Computed values

GGA-PBE run on Zr2FeB2 (space group P4/mbm) finished: total magnetic moment per atom = 0.06 μB/atom
GGA-PBE run on CsMoIn2F6 (space group Fm-3m) finished: total magnetic moment per atom = 0.30 μB/atom
GGA-PBE run on MnFePd2 (space group P4/mmm) (remark: not the ground state; doubtful) finished: total magnetic moment per atom = 1.90 μB/atom
r²SCAN run on TlNiZrF7 (space group Cmcm) finished: total magnetic moment per atom = 0.20 μB/atom